DFT results

r²SCAN gives La8Ge5Te (I-4, #82) a density ρ of 6.35 g/cc, a decomposition energy (negative if stable) of 19 meV/atom, a cohesive energy E_c of 4.86 eV/atom and a Fermi-level density of states of 0.96 per eV per atom. r2SCAN+rVV10 predicts that Sb6O13 (Imm2, #44) has a density ρ of 5.74 g/cc, a decomposition energy (negative if stable) of 76 meV/atom and a cohesive energy E_c of 4.30 eV/atom. r²SCAN predicts that Mg5CdO6 (C2/m) has a density ρ of 4.56 g/cc, a decomposition energy (negative if stable) of 55 meV/atom and a cohesive energy E_c of 4.85 eV/atom. Measurements on FeVO4 (P-1) find a density of 3.6 g/cm³. r²SCAN predicts that CrVO4-type iron orthovanadate has a density ρ of 3.99 g/cc, a decomposition energy (negative if stable) of 12 meV/atom and a cohesive energy E_c of 5.60 eV/atom. r²SCAN gives Mn2La2O3S2 (I4/mmm, #139) a density ρ of 5.46 g/cc, a decomposition energy (negative if stable) of 9 meV/atom and a cohesive energy E_c of 5.78 eV/atom. r²SCAN gives BaGe7P12 (R-3, #148) a density ρ of 3.87 g/cc, a decomposition energy (negative if stable) of -25 meV/atom and a cohesive energy E_c of 3.71 eV/atom. Experiment gives Bi2WO6 (Pca21) a density of 9.5 g/cm³. r2SCAN+U gives bismuth tungsten oxide (Cmce, #64) a density ρ of 9.55 g/cc and a decomposition energy (negative if stable) of 26 meV/atom. r2SCAN+rVV10 predicts that Ba2HOI (P3m1, #156) has a density ρ of 4.95 g/cc, a decomposition energy (negative if stable) of 68 meV/atom and a cohesive energy E_c of 4.21 eV/atom. r²SCAN predicts that six-layer hexagonal barium ruthenium trioxide has a density ρ of 7.07 g/cc, a decomposition energy (negative if stable) of -27 meV/atom, a cohesive energy E_c of 5.42 eV/atom and a Fermi-level density of states of 0.24 per eV per atom. r²SCAN gives MgCdZn2Se4 (I-42m) a density ρ of 4.84 g/cc, a decomposition energy (negative if stable) of 17 meV/atom and a cohesive energy E_c of 2.95 eV/atom. r2SCAN+U predicts that MnNa2O3 (C2/m, #12) has a density ρ of 4.00 g/cc and a decomposition energy (negative if stable) of -68 meV/atom. r²SCAN gives Hf2TiC3 (P-3m1) a density ρ of 10.40 g/cc, a decomposition energy (negative if stable) of 40 meV/atom, a cohesive energy E_c of 7.72 eV/atom and a Fermi-level density of states of 0.13 per eV per atom. r²SCAN predicts that VCa6O8 (Fm-3m, #225) has a density ρ of 3.36 g/cc, a decomposition energy (negative if stable) of 32 meV/atom and a cohesive energy E_c of 5.78 eV/atom. r²SCAN predicts that BeFeB (Pnma, #62) has a density ρ of 5.56 g/cc, a decomposition energy (negative if stable) of 10 meV/atom, a cohesive energy E_c of 5.14 eV/atom and a Fermi-level density of states of 0.11 per eV per atom. r²SCAN predicts that Ta3ZrLaO11 (C2, #5) has a density ρ of 7.36 g/cc, a decomposition energy (negative if stable) of 0 meV/atom and a cohesive energy E_c of 7.44 eV/atom. r²SCAN gives BiSc4S2 (Cmcm, #63) a density ρ of 5.15 g/cc, a decomposition energy (negative if stable) of 9 meV/atom, a cohesive energy E_c of 4.96 eV/atom and a Fermi-level density of states of 0.38 per eV per atom.